Simulation summary

compound, system, method, remark, result
α-cristobalite SiO2(101) surface with 4.9 single silanols/nm², "etch step (*NH)2(*O)SiF + HF(g) + H2O(g) → (*NH)2SiF2 + *OH + H2O(g) (HF breaking the Si-O back bond, with H2O as the proton's relay; NH in place of two of the site's O neighbours), 1.63 nm² cell", HSE06-D3(BJ)//r2SCAN+rVV10 with a ωB97M-V cluster correction, r2SCAN+rVV10 missed its lab check on barriers; a lower path may exist, Ea (from the adsorbed state) 1.94 eV; TS energy relative to isolated reactants 0.76 eV; backward barrier from the surface-bound products 1.47 eV
pristine Co(0001) surface, "reaction NMe2* → MeN=CH2* + H* (ligand's decomposition on a metal; following HNMe2 → NMe2* + H), 0.84 nm² cell", RPBE//r2SCAN+rVV10, -, activation energy 0.83 eV; ΔE‡_rev 0.63 eV
Ge(001) 2×1 surface without co-adsorbates, "reaction SiH2Cl* → SiHCl* + H* (decomposition of an adsorbed fragment; the group's H moves to a surface Ge atom that is three or more bonds from its site, and its Si atom bonds to a surface Ge atom that is two bonds from its site) at the two atoms of one dimer (Ge-SiH2Cl and Ge-Cl), 2.56 nm² cell", RPBE//r2SCAN+rVV10, "r2SCAN+rVV10 missed its lab check on barriers; a higher saddle may lie on the way; a state with two lone dangling bonds may have a lower, spin-polarized form; other bonds change too; the reference surface relaxed to a lower form", activation energy 1.28 eV; ΔE‡_rev 0.65 eV
(10-10) face of GaN with all outermost Ga singly NH2-terminated and all outermost N singly H-terminated, "reaction N-GaMe2* + NH3 + NH3 → N-GaMe(NH2)* + CH4 + NH3 (co-reactant's ligand exchange; following N-H* + GaMe3 → N-GaMe2* + CH4; the grafted Ga is bonded to one N and one NH2 of the surface), 0.99 nm² cell", r2SCAN+rVV10, this method missed its lab check on barriers; a higher saddle may lie on the way; a lower path may exist, activation energy Ea measured from the adsorbed state 2.36 eV; TS energy relative to isolated reactants 1.39 eV; backward activation energy from the adsorbed product complex 2.15 eV
"Si(111) with a full layer of H, one on each top Si atom", "etch step Cl2(g) → Cl (on a further Si) + Cl (on its neighbour Si), with the surface's Si-Si and Si-Si parted, and Si-H formed (the first reaction of Cl2 near the Si-Si back bond of (*Si)3SiH), 1.15 nm² cell", RPBE//r2SCAN+rVV10, r2SCAN+rVV10 missed its lab check on barriers; another bond may react more easily, Ea from the adsorbed state 0.62 eV; transition state energy with respect to the separated reactants 0.76 eV; activation barrier in the reverse direction 1.16 eV; overall energy barrier (largest energy rise from any state to any later state) 0.76 eV
"4H-SiC(0001), with one H on each top Si atom", "etch step (*C)3Si• + C2F6(g) → (*C)3SiF + CF3(CF2)(g) (the dangling bond taking F from C2F6), 0.98 nm² cell", HSE06-D3(BJ)//r2SCAN+rVV10, this method missed its lab check on barriers; on the hexagonally stacked one of this polytype's two terraces; semilocal DFT tends to lower or remove radicals' barriers, "Ea (from the adsorbed state) 1.14 eV; TS energy relative to isolated reactants 0.94 eV; backward barrier from the surface-bound products 2.41 eV; overall energy barrier (largest increase from any state to a subsequent one, including desorption) 1.14 eV"
pristine InP(110) surface, "etch step *InCl + Cl2(g) → *InCl-Cl + Cl (on 1 P), where Cl is shared with In (Cl2 splitting its Cl-Cl bond; once the site has reacted with 1 Cl2), 1.47 nm² cell", ωB97M-V//r2SCAN+rVV10, not checked against measurements; a barrierless path may exist; a higher saddle may lie on the way; a lower path may exist; the saddle covers only a later part of the step, ETS − EIS 0.57 eV; transition state energy with respect to the separated reactants -2.33 eV
hydroxylated alpha-Al2O3 (0001) surface with 15.3 bridging OH groups per square nanometre, "reaction O-H* + (O)2ZrCl2* → (O)3ZrCl* + HCl (later ligand exchange; following O-H* + ZrCl4 → O-ZrCl3* + HCl and then O-H* + O-ZrCl3* → (O)2ZrCl2* + HCl; the grafted Zr is bonded to two O and one OH of the surface), 1.37 nm² cell", HSE06-D3(BJ)//r2SCAN+rVV10, r2SCAN+rVV10 missed its lab check on barriers; a higher saddle may lie on the way; other bonds change too; the products lie above the transition state; the saddle covers only part of the step, activation energy 1.22 eV; overall energy barrier including desorption (largest rise from any state to a later one) 1.57 eV
"hydroxylated wurtzite ZnO(0001), with 5.6 bridging OH per nm²", "reaction O-H* + SiH3(NiPr2) → O-SiH3* + HNiPr2 (first ligand exchange), 1.08 nm² cell", r2SCAN+rVV10, this method missed its lab check on barriers; a barrierless path may exist; a higher saddle may lie on the way; other bonds change too; the polar slab has an unscreened field, Ea from the adsorbed state 0.30 eV
H-covered AlN(000-1), "reaction SiH2Cl2(g) + H* → SiH2Cl* + HCl(g) (exchange with a surface group; the molecule's Cl atom bonds to the surface group's H atom, and the rest of the molecule stays on the surface) at a surface N atom, H on three top atoms in four, 1.00 nm² cell", RPBE//r2SCAN+rVV10, not checked against measurements; a higher saddle may lie on the way, activation energy Ea measured from the adsorbed state 3.05 eV; TS energy relative to isolated reactants 2.63 eV; backward activation energy from the adsorbed product complex 1.89 eV
otherwise adsorbate-free GaAs(110) surface, "reaction In(CH3)2* → InCH3* + CH3* (decomposition of an adsorbed fragment; the group's CH3 moves to a surface Ga atom that is three or more bonds from its site, and its In atom bonds to a surface As atom that is two bonds from its site) at two bonded surface atoms (Ga-CH3 and As-In(CH3)2), 1.35 nm² cell", rev-vdW-DF2//r2SCAN+rVV10, r2SCAN+rVV10 missed its lab check on barriers; the saddle covers only part of the step; the surface rearranged as it relaxed, Ea from the start of the path 0.28 eV
"hydroxylated (111) surface of bixbyite-type In2O3, bearing 3.4 bridging OH groups per square nanometre", "reaction O-H* + GaCl3 → O-GaCl2* + HCl (first ligand exchange), 1.78 nm² cell", r2SCAN+rVV10, this method missed its lab check on barriers; other bonds change too; the saddle covers only part of the step, Ea from the adsorbed state 1.49 eV; ETS relative to separated reactants -1.24 eV; ΔE‡_rev (referenced to an intermediate) 1.52 eV; overall energy barrier including desorption (largest rise from any state to a later one) 1.64 eV
(100) LiF, "ligand transfer F* + HI → I* + HF, which hands I to a top Li atom (originally bonded to 5 F), 1.18 nm² cell", RPBE//r2SCAN+rVV10, r2SCAN+rVV10 missed its lab check on barriers; no saddle was found; the ligand ends on another atom, Ea from the adsorbed state 0.57 eV
glassy GeSe, "reaction Ge-Se + H2 → Ge-H + H-Se of one molecule with one Ge-Se bond, mean over 3 typical bonds", r2SCAN+rVV10, "barely checked against measurements; a learned potential made the glass; probably about 0.2 eV too low, to judge by coupled cluster on molecules; many such bonds gave no path; at some sites the attacked bond doesn't fully break", Ea (from the molecule's lowest state next to the bond) 1.56 eV
"hydroxylated rutile SnO2(110), with 4.7 terminal OH and 4.7 bridging OH per nm²", "reaction O-H* + Sn(OtBu)4 → O-Sn(OtBu)3* + tBuOH (first ligand exchange), 1.29 nm² cell", r2SCAN+rVV10, this method missed its lab check on barriers; no saddle was found; sensitive to the slab's thickness, Ea from the start of the path 0.00 eV
"NH2/NH-terminated β-Si3N4(10-10) (4.5 NH2/nm², 4.5 NH/nm²)", "etch step (*N)3Si(NH2) + HCl(g) → (*N)3SiCl + NH3(g) (HCl replacing NH2), 1.32 nm² cell", HSE06-D3(BJ)//r2SCAN+rVV10 with a CCSD(T) cluster correction, r2SCAN+rVV10 missed its lab check on barriers; a higher saddle may lie on the way; a lower path may exist; a proton is already shared or passed in the adsorbed state; the saddle covers only a later part of the step, Ea (from the adsorbed state) 1.43 eV
otherwise hydrogen-terminated diamond(110), "reaction CH3* + H* → CH4(g) (recombinative desorption) at two bonded surface atoms (C-CH3 and C-H), 1.07 nm² cell", HSE06-D3(BJ)//r2SCAN+rVV10, r2SCAN+rVV10 missed its lab check on barriers; a higher saddle may lie on the way; the saddle covers only part of the step, Ea from the start of the path 3.20 eV; backward barrier from the adsorbed products 1.15 eV
"OH/H-terminated Si0.5Ge0.5(100) (OH on dimer Si, H on dimer Ge, on alternate sides of the row)", "etch step (*GeH)(*Si)2Si(OH) + HF(g) → (*GeH)(*Si)SiF(OH) + *SiH (HF breaking the Si-Si back bond), at a site where one Si atom starts bonded to O at 1.66, Si at 2.35, Si at 2.37, Ge at 2.47 Å, 1.22 nm² cell", RPBE//r2SCAN+rVV10, r2SCAN+rVV10 missed its lab check on barriers; one random arrangement of the alloy, Ea from the adsorbed state 1.69 eV; transition state energy with respect to the separated reactants 1.39 eV; activation barrier in the reverse direction 1.85 eV
otherwise H-passivated Ge(001)-2×1 surface, "reaction F* + H* → HF(g) (recombinative desorption) at the two atoms of one dimer (Ge-F and Sn-H), 2.56 nm² cell", HSE06-D3(BJ)//r2SCAN+rVV10 with a ωB97M-V cluster correction, r2SCAN+rVV10 missed its lab check on barriers, activation energy 1.93 eV; backward barrier from the adsorbed products 0.76 eV
glassy Al2SiO5, "reaction Al-O + H2 → Al-H + H-O of one molecule with one Al-O bond, at the bond with the lowest transition state found", rev-vdW-DF2 on r2SCAN+rVV10 geometries, "barely checked against measurements; a learned potential made the glass; probably about 0.2 eV too low, to judge by coupled cluster on molecules; the search is unsure in glasses with a metal", Ea (from the molecule's lowest state next to the bond) 0.96 eV
monoclinic HfO2(-111) ALD starting surface with 2.3 terminal hydroxyls and 2.3 bridging hydroxyls (OH) per nm², "reaction O-H* + VCl4 → O-VCl3* + HCl (first ligand exchange), 1.31 nm² cell", rev-vdW-DF2//r2SCAN+rVV10, r2SCAN+rVV10 missed its lab check on barriers; a higher saddle may lie on the way; a lower path may exist; no saddle was found; other bonds change too, Ea from the start of the path 1.75 eV
(110) CuCl, "ligand transfer Cl* + Htfac → tfac* + HCl (tfac = trifluoroacetylacetonate), which hands tfac to a top Cu atom (originally bonded to 3 Cl), 1.60 nm² cell", rev-vdW-DF2//r2SCAN+rVV10, "r2SCAN+rVV10 missed its lab check on barriers; no saddle was found; the whole slab distorted, so it may not be the real surface", Ea from the adsorbed state 1.89 eV
hexagonal La2O3(0001) hydroxylated to 10.0 OH/nm², "reaction O-H* + AlMe3 → O-AlMe2* + CH4 (first ligand exchange), 1.20 nm² cell", r2SCAN+rVV10, this method missed its lab check on barriers, Ea from the adsorbed state 0.72 eV; ETS relative to separated reactants -1.60 eV
Ir(111) with 8.8 F/nm² on the terrace, "etch step *IrF5 + *F → IrF6(g) (the Ir is an adatom, and takes F from the terrace), 1.02 nm² cell", RPBE//r2SCAN+rVV10, not checked against measurements; a lower path may exist; a structure isn't fully relaxed; its electronic state is in doubt; the path was followed in a higher electronic state, activation energy 1.09 eV; backward barrier from the adsorbed product state 1.25 eV